{"compound": "cubic Ba2MgUO6(100)", "space_group": "Fm-3m", "system": "Ba2O2 termination above MgUO4, from the bulk band edges", "method": "HSE06", "EA [eV]": 1.14}
{"compound": "tetragonal Nb2CrB2(110)", "space_group": "P4/mbm", "system": "Nb termination above 2 Cr and, on the other side, B termination above Nb2B2", "method": "r2SCAN", "mean specific surface energy [J/m^2]": 3.50, "mean tensile surface stress τ (in-plane average) [N/m]": 2.2}
{"compound": "rhombohedral ordered Ga0.5Al0.5F3", "space_group": "R-3", "system": "Al-on-Ga antisite defect (Al_Ga), in the growth that favours it most", "method": "r²SCAN with HSE06 band edges", "remark": "Its formation energy is below zero at every Fermi level, so either the crystal takes up this defect in bulk, or a competing phase that would limit it isn't listed", "formation energy (charge 0, Fermi level at VBM) [eV]": -0.12}
{"compound": "α-gallium nitride", "system": "Cd-F pair (Cd_Ga–F_i)", "method": "HSE06", "remark": "Cd_Ga–F_i(+1) can rearrange into a lower defect; Cd_Ga–F_i can rearrange into a lower defect; shallow levels aren't counted", "highest stable q [e]": 1}
{"compound": "mullite-type Bi2Al4O9", "system": "Mg atom occupying an Al lattice site (Mg_Al), site 4e at 0 0 0.26", "method": "r²SCAN with HSE06 band edges", "remark": "further charges may be stable", "luminescence band width at 300 K for capture of an electron by the defect with charge 0 [eV]": 0.70}
{"compound": "Cs2Ac2ZrSe6", "space_group": "C2/m", "system": "Ba on Cs's site", "method": "r²SCAN+rVV10 with HSE06 band edges", "remark": "further charges may be stable", "E(+/0) - E_VBM [eV]": 2.34, "E_CBM - E(+/0) [eV]": 0.34}
{"compound": "Cu3AsS1.5Se2.5", "space_group": "I-42m", "system": "random substitutional alloy", "method": "HSE06", "band gap to the lowest conduction band at (0.5, 0.5, 0.5) on the Brillouin zone boundary [eV]": 0.48}
{"compound": "LuNixMn1−xO3 (x = 0.25)", "space_group": "P21/c", "system": "random substitutional alloy", "method": "r²SCAN+U", "formation energy from the elements [eV per atom]": -2.91}
{"compound": "cubic Cs3SbO3(110)", "space_group": "P213", "system": "O termination above CsO2", "method": "r²SCAN+rVV10", "displacement of surface oxygen atoms away from the middle of the slab [Å]": -0.34}
{"compound": "orthorhombic Mo5Al22(010)", "space_group": "Fdd2", "system": "Al termination above Al and Mo", "method": "r2SCAN", "electron work function [eV]": 4.23}
{"compound": "BaIn4", "space_group": "I4/mmm", "system": "(112) surface, ending in In over BaIn2", "method": "r2SCAN", "directionally averaged tensile surface stress [N/m]": 1.5}
{"compound": "monoclinic C16H36Ag2N4O5(001)", "space_group": "C2", "system": "H termination above H, CH, CH (out of CH2) and H", "method": "r²SCAN+rVV10", "directionally averaged tensile surface stress [N/m]": 0.0}